Simulation summary

crystal, symmetry, case, functional, remark, result
rhombohedral B2 Ca1 O6 Ti1, R-3, -, r2SCAN, -, average on-site harmonic force constant for calcium 110 N/m; average on-site harmonic force constant for titanium 351 N/m; average on-site harmonic force constant for boron 603 N/m; average on-site harmonic force constant for oxygen 327 N/m
double perovskite Sr2ScSbO6, P21/c, -, r2SCAN, -, one-dimensional root-mean-square displacement of oxygen at 0 K 5.9 pm; one-dimensional root-mean-square displacement of oxygen at 300 K 8.8 pm; one-dimensional root-mean-square displacement of scandium at 0 K 3.8 pm; one-dimensional root-mean-square displacement of scandium at 300 K 5.9 pm; one-dimensional root-mean-square displacement of strontium at 0 K 4.1 pm; one-dimensional root-mean-square displacement of strontium at 300 K 8.4 pm
orthorhombic Cd1 Cu2 Se2 Si1 Te2, Fmm2, -, r2SCAN with spin–orbit coupling, "The undoped crystal's own electrons and holes change the coefficient by 10 μV/K or more up to 10¹⁸ per cm³ at 600 K and up to 10¹⁹ at 900 K, and the second set's often at heavier doping and lower temperature too. Those values, of which some even have their sign reversed, hang on the gap, and on giving electrons and holes the same relaxation time. r2SCAN usually makes a gap too narrow. HSE06 gives these bands a gap of 1.08 eV", undoped Seebeck coefficient at 300 K in the density-of-states scattering model -804 μV K⁻¹; undoped Seebeck coefficient at 600 K in the density-of-states scattering model -435 μV K⁻¹; undoped Seebeck coefficient at 900 K in the density-of-states scattering model -310 μV K⁻¹
tetragonal Ba3 Ca1 F8, I4/mmm, -, r2SCAN, -, highest polar LO phonon frequency 371 cm^-1
triclinic Ag6 F2 S1 Se1, P1, holes, HSE06 with spin–orbit coupling, -, highest power factor normalised by the relaxation time at 300 K 11 ×10¹⁰ W/(m K² s); highest power factor normalised by the relaxation time at 600 K 22 ×10¹⁰ W/(m K² s); highest power factor normalised by the relaxation time at 900 K 30 ×10¹⁰ W/(m K² s)
trigonal Ag2 S2 Sr1, P-3m1, -, r2SCAN, -, electron Fröhlich coupling constant 0.869; electron polaron binding energy 25 meV; polaron mass for electrons 0.23 m_e; dimensionless Fröhlich hole–phonon coupling constant 1.69; hole polaron binding energy 50 meV; effective mass of the hole polaron 1.2 m_e
orthorhombic Al2 Cs2 O10 Si3, Fdd2, -, r2SCAN, -, NLO coefficient d_powder 0.13 pm/V; largest second-harmonic generation d coefficient for all-parallel polarisations 0.18 pm/V; Miller's ratio 0.049 pm/V
trigonal Ag1 F6 In1 Ni1, P-31c, -, r2SCAN+U, -, one-dimensional r.m.s. amplitude of vibration of silver atoms at 0 K 0.047 angstrom; one-dimensional r.m.s. amplitude of vibration of nickel atoms at 0 K 0.045 angstrom; one-dimensional r.m.s. amplitude of vibration of indium atoms at 0 K 0.040 angstrom; one-dimensional r.m.s. amplitude of vibration of fluorine atoms at 0 K 0.068 angstrom